First-principles data

Task: estimate the DFT (PBEsol) result for ScInO3 (R32) (-3% biaxial strain in the (0001) plane).
Answer: mean atomic volume 12 Å³/atom